RPBE//r2SCAN+rVV10 predicts that the removal of one surface atom as SiBr4(g) on mixed H/Br-terminated Si(110), made from the one-H-per-top-Si-atom surface by replacing 7.2 H per nm² with Br (1.25 nm² supercell) (remark: not checked against measurements; a rebuilt layer, which a real surface needn't reach; an upper bound) has an E<sub>rem</sub>, lowest value among the sites found, any ligands sourced from the surface of 3.07 eV.